First-principles data

* Mn2CoNiAl2Si2 (P-4m2): r2SCAN meta-GGA cell volume per atom 11.0 A^3/atom